First-principles data

1. Hf5ZrSi2O16 in I-4m2: DFT-r2SCAN ΔH_mix relative to Zr₃SiO₈ (P4̄3m) and Hf₃SiO₈ (P4̄3m) 0.456 meV/atom
2. HfZr₅Si₂O₁₆ in I4̄m2: DFT-r2SCAN ΔH_mix relative to Zr₃SiO₈ (P4̄3m) and Hf₃SiO₈ (P4̄3m) 0.451 meV/atom